* trigonal ZrTiSe2Te2 (P3m1, no. 156), uniaxial strain ∥ [11-20]: -1%: r2SCAN+D3(BJ) mean transverse strain 0.232 %
* tetragonal SiGe7 (P-4m2, no. 115), uniaxial strain ∥ [110]: -1%: HSE06 mean transverse strain 0.265 %
* rhombohedral nickel tin fluoride NiSnF6 (R-3, no. 148), uniaxial strain ∥ [0001]: -3%: HSE06 mean transverse strain 1.578 %
* tetragonal mercury zinc telluride Hg3Zn2Te5 (I-4m2, no. 119), uniaxial strain ∥ [001]: -1.2%: r2SCAN mean transverse strain 0.472 %
* rhombohedral In4Se3S (R3m, no. 160), uniaxial strain ∥ [11-20]: -1%: r2SCAN+D3(BJ) mean transverse strain 0.276 %
* α-titanium, uniaxial strain ∥ [1-100]: -1.6%: PBEsol mean transverse strain 0.500 %
* In3SbSe2 (I4/mmm), +2.4% uniaxial strain along [110]: PBEsol mean transverse strain -0.467 %
* tetragonal beryllium zinc telluride BeZnTe2 (P-4m2, no. 115), uniaxial strain ∥ [110]: -1.6%: r2SCAN mean transverse strain 0.532 %
* rhombohedral Sb4Se3 (R-3m, no. 166), uniaxial strain ∥ [1-100]: +2%: r2SCAN+D3(BJ) mean transverse strain -0.851 %
* trigonal Ga3AlAsSb3 (P3m1, no. 156), uniaxial strain ∥ [11-20]: -3%: r2SCAN mean transverse strain 0.649 %
* tetragonal barium iridium zinc nitride Ba2IrZnN (P4/mmm, no. 123), uniaxial strain ∥ [110]: +1%: r2SCAN mean transverse strain -0.349 %
* 1T-hafnium diselenide, uniaxial strain ∥ [11-20]: -0.8%: r2SCAN+D3(BJ) mean transverse strain 0.148 %
* orthorhombic chromium indium boride Cr2InB2 (Cmmm, no. 65), uniaxial strain ∥ [010]: +4.5%: r2SCAN mean transverse strain -0.939 %
* K2BaMo2O8 (R-3m), +1% uniaxial strain along [1-100]: r2SCAN mean transverse strain -0.281 %
* hexagonal intermetallic LaRh2Zn3 (P6/mmm, no. 191), uniaxial strain ∥ [1-100]: +2%: r2SCAN mean transverse strain -0.689 %
* trigonal GeSi2 (P3m1, no. 156), uniaxial strain ∥ [0001]: -2.4%: r2SCAN mean transverse strain 0.402 %